First-principles data

| compound | symmetry | method | result |
|---|---|---|---|
| CdCl6Mn2 | P-31m, No. 162 | DFT-HSE06 | largest magnitude of the magnetisation integrated over one Mn-centred atomic sphere 4.51 μ_B |
| MnO12Sb4 | P1, No. 1 | DFT-HSE06 | largest magnitude of the magnetisation integrated over one Mn-centred atomic sphere 2.58 μ_B |
| Ag4CuF6 | P4/mnc, No. 128 | DFT-HSE06 | largest magnitude of the magnetisation integrated over one Cu-centred atomic sphere 0.80 μ_B |
| Cl6Cs2NaZr | Fm-3m, No. 225 | DFT-HSE06 | largest magnitude of the magnetisation integrated over one Zr-centred atomic sphere 0.56 μ_B |
| Cl9Hg2MnRb3 | P-3m1, No. 164 | DFT-HSE06 | largest magnitude of the magnetisation integrated over one Mn-centred atomic sphere 4.45 μ_B |
| AgO7P2V | P21/c, No. 14 | DFT-HSE06 | largest magnitude of the magnetisation integrated over one V-centred atomic sphere 1.55 μ_B |
| AsCoKO4 | R-3, No. 148 | DFT-HSE06 | largest magnitude of the magnetisation integrated over one Co-centred atomic sphere 2.63 μ_B |
| MnIn2O5 | Pnma | DFT-HSE06 | largest magnitude of the magnetisation integrated over one Mn-centred atomic sphere 2.56 μ_B |
| PbCuCoF6 | C2/c | DFT-HSE06 | largest magnitude of the magnetisation integrated over one Co-centred atomic sphere 2.63 μ_B; largest magnitude of the magnetisation integrated over one Cu-centred atomic sphere 0.83 μ_B |
| BiFeF6 | R-3 | DFT-HSE06 | largest magnitude of the magnetisation integrated over one Fe-centred atomic sphere 4.13 μ_B |
| F10Mn3 | P-1, No. 2 | DFT-HSE06 | largest magnitude of the magnetisation integrated over one Mn-centred atomic sphere 3.28 μ_B |
| Ba4FeO9Rh2 | P321, No. 150 | DFT-HSE06 | largest magnitude of the magnetisation integrated over one Fe-centred atomic sphere 4.01 μ_B; largest magnitude of the magnetisation integrated over one Rh-centred atomic sphere 0.40 μ_B; largest magnitude of the magnetisation integrated over one O-centred atomic sphere 0.14 μ_B |